Computed values

## Ni3VSe4 [P-42m, tetragonal]
HSE06 results
computed band gap Eg: 0.0 eV

## ScCsS2 [R-3m, rhombohedral]
PBEsol results
volume per atom: 25 Å^3/atom

## MoV2O8 [Cmm2, orthorhombic]
r2SCAN results
remark: doubtful
harmonic mean of the directional hole effective masses: 1.941 m_e

## Hg7STe6 [I-4m2, tetragonal]
HSE06 results
computed band gap Eg: 0.0 eV

## PbSr2Sb2 [Cmc21, orthorhombic]
vdW-DF-cx results
volume per atom: 35 Å^3/atom

## Pd7Pt3Fe2 [C2/m, monoclinic], +1.8% [010]/[100] shear strain
vdW-DF-cx results
computed band gap Eg: 0.0 eV

## Ga2Ni3Co3Nb4 [Pm, monoclinic]
PET-OMat-S (machine-learned potential) results
bulk modulus B: 183 GPa

## Zn4PbS3Se2 [C2/m, monoclinic]
HSE06 results
computed direct band gap: 1.245 eV